Computed values

Crystal, Space group, Theory, Formation energy [eV/atom]
V₂SiN₂S₂, P6̄m2, r2SCAN, -0.99